Computed values

When a loss peak (mostly the Si-H stretch of SiH bonded to three Si) in the infrared difference spectrum (after less before, reacting groups only, field normal to the surface, 20 cm-1 line width) of the step Si-H* + Mo(NtBu)2(NMe2)2 → Si-Mo(NtBu)2(NMe2)* + HNMe2 on H/Si(100)-(2×1) at 1 ML coverage (one H on each dimerized Si) (cell area 1.2 nm²) is calculated with r²SCAN+rVV10 (remark: the product may have lower forms), the harmonic frequency is 2160 1/cm. We ran G0W0@ωB97X-D3(BJ)//ωB97X-D3(BJ) on gaseous Mo(Me-amd)2 (name: bis(N,N'-dimethylacetamidinato)molybdenum) (remark: not checked against measurements) and found that its binding energy of occupied level 13 counted down from the HOMO, degenerate levels counted once is 11.2 eV, its binding energy of occupied level 14 counted down from the HOMO, degenerate levels counted once is 11.5 eV, its binding energy of occupied level 15 counted down from the HOMO, degenerate levels counted once is 11.6 eV, its binding energy of occupied level 16 counted down from the HOMO, degenerate levels counted once is 13.2 eV, its binding energy of occupied level 17 counted down from the HOMO, degenerate levels counted once is 13.7 eV and its binding energy of occupied level 18 counted down from the HOMO, degenerate levels counted once is 14.1 eV.